{"formula": "180° ferroelectric domain wall parallel to (100) in the polar orthorhombic (Pca2_1) phase of ZrO2", "case": "same tetragonal pattern in both domains, half-unit-cell polar-layer offset, -1.5% strain along a and 0% along b, both perpendicular to the polarization", "xc": "HSE06 on r2SCAN+rVV10 geometries", "remark": "not checked against measurements", "σDW [mJ/m²]": 339.2}
{"formula": "180° ferroelectric domain wall parallel to (010) in the polar orthorhombic (Pca2_1) phase of Hf0.5Zr0.5O2", "case": "with the tetragonal pattern reversed and the polar layers in register, which is locally Pbca, cations ordered in planes that alternate along c", "xc": "LDA on r2SCAN+rVV10 geometries", "remark": "not checked against measurements", "σDW [mJ/m²]": -33, "domain-wall migration barrier for a one-step shift of the whole wall, with O staying in its cation tetrahedron [mJ/m²]": 525.9}